First-principles data

1. InGaZnO<sub>4</sub> (amorphous), O atom (bonded to 2 Ga and 1 Zn; to 2 Ga and 2 Zn without the defect; 3.70 Å from the defect) at an O vacancy (charge 0; the missing O was bonded to 1 In, 1 Ga and 2 Zn; nearest metals Zn at 1.5 Å, Ga at 2.0 Å, Zn at 2.3 Å, In at 2.9 Å and Ga at 3.3 Å): r2SCAN (remark: such values missed their lab check; a learned potential made the glass) ¹⁷O quadrupole coupling C_Q (eQV_zz/h) 2.48 MHz, asymmetry parameter η of the electric field gradient tensor 0.80